{"compound": "bare W(110)", "system": "HfI4 adsorbed on a full inhibitor layer of aniline (bound by aniline → C6H6N* + ½ H2; 2.7 per nm²), less one molecule per cell,, 1.48 nm² cell", "method": "r²SCAN+rVV10", "remark": "not checked against measurements", "adsorption energy of the intact molecule, negative when bound [eV]": -2.75}
{"compound": "amorphous HfO2 with 6.7 OH per nm², carrying the product of Mo(CO)6 → Mo(CO)5* + CO", "system": "reaction Mo(CO)5* + H2 → Mo(CO)4(H2)* + CO, 1.19 nm² cell, gas at 10 Pa", "method": "transition-state theory on rev-vdW-DF2//r²SCAN+rVV10", "remark": "not checked against measurements; one patch of a glass that a learned potential made; the ligand could probably leave far faster unaided", "log10 of the net rate per site in s⁻¹ at 150 °C, ignoring competing reactions": -7.6, "log10 of the net rate per site in s⁻¹ at 250 °C, ignoring competing reactions": -4.9, "log10 of the net rate per site in s⁻¹ at 350 °C, ignoring competing reactions": -3.1, "log10 of the net rate per site in s⁻¹ at 450 °C, ignoring competing reactions": -1.8}
{"compound": "a-SiO2 with an OH site density of 4.1 sites/nm²", "system": "reaction CCTBA → Co2(CO)5(C6H10)* + CO (CCTBA = dicobalt hexacarbonyl tert-butylacetylene), A = 1.45 nm² per cell", "method": "optB88-vdW//r²SCAN+rVV10", "remark": "r2SCAN+rVV10 missed its lab check on barriers; an approximate top, which may be no true saddle; an unconfirmed saddle; one patch of a glass that a learned potential made; the saddle may be that of another motion; the slab has a lower form", "ΔE‡ relative to the separated reactants [eV]": 0.26}
{"compound": "NH-terminated TiN(111) (a full NH monolayer on the sites of the next N layer)", "system": "reaction N-H* + MoOCl4 → N-MoOCl3* + HCl, A = 0.93 nm² per cell", "method": "rev-vdW-DF2//r²SCAN+rVV10", "remark": "not checked against measurements; the path was followed in a higher electronic state", "reaction energy with the products still adsorbed, referenced to the separated reactants [eV]": -0.95, "byproduct desorption energy, E_des [eV]": 0.41}